[r2SCAN] Au3Bi (#59): DOS at EF = 0.38 per eV per atom
[r2SCAN+SOC] NaRh(CO3)2 (R-3): electronic band gap at the r2SCAN+SOC level = 2.36 eV